Task: estimate the rev-vdW-DF2 result for CpH adsorbed on Al-terminated θ-CuAl2(001).
Answer: shortest C-Al distance (adsorbate C, surface Al) 2.06 Å and r_max(C–C), adsorbate-internal bonds 1.54 Å

Q: What does rev-vdW-DF2 give for CH3CH(CH2)CH3 adsorbed on Al/Ni-terminated NiAl(110)?
A: The shortest C-Al distance (adsorbate C, surface Al) is 2.09 Å, the shortest C-Ni distance (adsorbate C, surface Ni) is 2.35 Å and the r_max(C–C), adsorbate-internal bonds is 1.54 Å.